- amorphous In-Ga-Zn oxide (In:Ga:Zn = 2:3:1), Ga atom (bonded to 4 O; 2.58 Å from the defect) at interstitial H (charge -1; as a hydroxyl; nearest metals Ga at 2.5 Å, Ga at 2.6 Å, Ga at 2.6 Å, In at 2.9 Å and In at 2.9 Å): DFT (r2SCAN) (remark: not checked against measurements; a learned potential made the glass; it may ionize in a larger cell; metals trap two of the electrons, and in HSE06 such forms are almost never as stable as charge +1; without the cell's charged background, about 0.2 eV higher per unit of positive charge; with the core hole its sign may differ) Ga 1s binding energy shift in the initial-state approximation, relative to the Ga mean in the pristine film -0.08 eV, initial-state contribution to the Ga 1s binding energy shift, referenced to the same atom with no defect present 0.02 eV
- an isolated pair of neutral Br and La atoms, lowest electronic state found, head-on collision, by centre-of-mass energy: scalar-relativistic CCSD(T) (remark: not checked against measurements) r_min(E = 1000 eV) 0.691 Å, r_min(E = 3000 eV) 0.4864 Å
- gas-phase ion-pair formation e⁻ + MgCl(OtBu) → MgCl⁻ + OtBu⁺ (rearranged) + e⁻: ωB97M-V//ωB97X-D3(BJ) (remark: not checked against measurements) thermochemical threshold at 0 K 8.36 eV
- tetragonal (P42/nmc) ZrO2 with La on 6.25% of the cation sites, Al on 6.25% of the cation sites and compensating vacancies on 3.12% of the O sites, stress-free, one quasi-random Zr28La2Al2O62 cell: HSE06 on r²SCAN+rVV10 geometries (remark: not checked against measurements; the tetragonal cell is distorted, and is tetragonal only on average) calculated band-gap energy (counting any defect levels) 5.38 eV
- isolated neutral Sc–Mn atom pair, lowest electronic state found, relative to the separate atoms: scalar-relativistic CCSD(T) (remark: not checked against measurements) interatomic potential at 0.6 Å 531.6 eV, interatomic potential at 0.7 Å 286.0 eV, interatomic potential at 0.8 Å 161.7 eV, interatomic potential at 0.9 Å 95.27 eV, interatomic potential at 1 Å 57.62 eV, interatomic potential at 1.1 Å 34.88 eV
- bare Al(111), Cl atom (bonded to Al, and to Al of the surface; one of 2 alike) of intact adsorbed AlCl3, coverage 0.91 per nm²: RPBE ΔSCF on r²SCAN+rVV10 geometries (remark: its lab check passed, but had no case like this) EB(Cl 2p3/2) (EF = 0, calibrated to one experimental line) 199.20 eV
- SrRu2Ge2 in I4/mmm, r2SCAN structure: LAK + Boltzmann transport with a constant relaxation time (remark: the same calculation in r2SCAN missed its lab check on Hall coefficients for a constant mean free path; the mean Hall coefficient's sign depends on the scattering that is assumed) 295 K ordinary Hall coeff. (low field, B along a, − for electrons, + for holes) -5.17 ×10⁻¹⁰ m³/C, low-field ordinary RH (295 K, H ∥ c) 11.3 ×10⁻¹⁰ m³/C, ordinary Hall effect (OHE) coefficient averaged over orientations at 295 K (weak field, negative for electrons) 0.305 ×10⁻¹⁰ m³/C
- amorphous Ru50Zr50 with one Ru atom replaced by Rh, mean over sites: DFT (r2SCAN) (remark: not checked against measurements; a learned potential made the glass) E_sub (vs. bulk Rh and bulk Ru) -0.78 eV
- a regular Hf-O bond near the interface of amorphous HfO2 on amorphous InGaZn4O7, 0.9 Å into the amorphous HfO2 from interface 1, total charge 0, reaction: Hf-O + H2 → Hf-H + H-O: r²SCAN+rVV10 + transition-state theory with a kT/h prefactor (remark: one path at one site in one model; the reactants have a lower arrangement; not checked against measurements) log10 of the ZPE-corrected forward rate constant in s⁻¹ at 125 °C 10.7, log10 of the ZPE-corrected forward rate constant in s⁻¹ at 400 °C 11.9
- atomic I adsorbed on Al-terminated RuAl(100): detailed balance with unit sticking on r²SCAN+rVV10//rev-vdW-DF2 (remark: the same calculation in rev-vdW-DF2 missed its lab check on binding energies) log10 k_des(200 °C) in s⁻¹ -18.7, log10 k_des(300 °C) in s⁻¹ -13.0, log10 k_des(400 °C) in s⁻¹ -9.1
- baddeleyite-type HfO2, Hf-site Ce: DFT (r2SCAN) (remark: this charge state isn't settled) dNN(Ce–O) at q = +2 2.13 Å, off-center distance of the Ce dopant, charge state +2 0.21 Å, dNN(Ce–O) at q = +1 2.13 Å, off-center distance of the Ce dopant, charge state +1 0.07 Å
- amorphous Si3N4 with 4.3 NH2 and 4.3 NH per 100 Å² of surface, reaction N-H* + Ru(EtCp)2 → N-Ru(EtCp)* + EtCpH (Ru(EtCp)2 = bis(ethylcyclopentadienyl)ruthenium) at a full inhibitor layer of butyltrihydroxysilane (bound by Si(nBu)(OH)3 + NH2* → SiC4H11O3* + NH3; 3.4 per nm²), 1.16 nm² cell: optB88-vdW//r²SCAN+rVV10 (remark: not checked against measurements; from a constrained structure, not a true saddle; its edge-sharing tetrahedra may be unusually reactive; one patch of a glass that a learned potential made; the slab has a lower form) apparent barrier (transition state vs. separated reactants) 5.30 eV, ΔE‡ (from the adsorbed state) 6.55 eV, change in transition-state energy on inhibition, inhibited minus uninhibited, most favourable site on each surface 4.01 eV
- CH3CH2OH* dissociation to CH3CHOH* + H* on F/Mo(110) with 10.7 F atoms/nm², 1.12 nm² cell: harmonic transition-state theory on RPBE//rev-vdW-DF2 (remark: the layer has a lower arrangement that the search missed; the barrier may be too high, as the path starts above the reactants' lowest state; the layer rearranges into a higher form than its reference, and a lower one may exist; any barrier to entering the layer is left out) decadic logarithm of the reactive sticking coefficient at 300 °C in the absence of blocking by the layer -13.8
- hydroxyl-terminated α-Al2O3(0001), 15.3 bridging OH per nm², reaction O-H* + W(NtBu)2(NMe2)2 → O-W(NtBu)2(NMe2)* + HNMe2 (first ligand exchange), 1.37 nm² cell: rev-vdW-DF2//r²SCAN+rVV10 (remark: not checked against measurements) adsorption energy prior to reaction, negative for binding -0.83 eV, reaction energy from separated reactants to separated products, best site found -1.28 eV
- a-InGaZnO4, Zn atom (bonded to 4 O; 3.87 Å from the defect) at an O vacancy holding one H (charge -1; as H on metal; the missing O was bonded to 1 In, 1 Ga and 2 Zn; nearest metals Ga at 1.7 Å, Zn at 2.0 Å, Zn at 2.4 Å, In at 3.1 Å and Ga at 3.2 Å): DFT (r2SCAN) (remark: such values missed their lab check; a learned potential made the glass; it may ionize in a larger cell; metals trap two of the electrons, and in HSE06 such forms are almost never as stable as charge +1) ⁶⁷Zn quadrupolar coupling constant C_Q 21.2 MHz, EFG tensor asymmetry 0.77
- orthorhombic ReAl6 in Cmcm, #63, r2SCAN structure, axes b < a < c: HSE06 + Boltzmann transport with a constant mean free path (remark: the same calculation in r2SCAN missed its lab check; the mean Hall coefficient's sign depends on the scattering that is assumed; so anisotropic that a polycrystal's value can lie far from the mean) apparent carrier concentration from the magnitude of the mean Hall coefficient at 295 K 3.86 ×10²² cm⁻³, Hall-effect mobility at 295 K per nm of carrier mean free path 0.541 cm²/(V s)